Simulation summary

DFT-PBEsol run on ordered CdZr0.5Hf0.5O3 (P4/mmm), using the Cd2ZrTiO6 cell parameters (remark: doubtful) finished: density of states within about 0.2 eV of the Fermi level = 0.054 states/eV per atom
r2SCAN+SOC run on rock-salt HfN (Fm-3m) finished: density of states within about 0.2 eV of the Fermi level = 0.288 states/eV per atom, mean Fermi velocity = 11.05 10⁵ m/s
DFT-PBE run on Ag3Cu3Al2 (R-3m) finished: density of states within about 0.2 eV of the Fermi level = 0.268 states/eV per atom
DFT-PBE run on Ta3Ga2 (P4/mbm), -2% equibiaxial strain in (110) finished: density of states within about 0.2 eV of the Fermi level = 0.318 states/eV per atom, energy relative to the unstrained cell = 15.42 meV/atom, mean in-plane stress, positive in tension = -7.362 GPa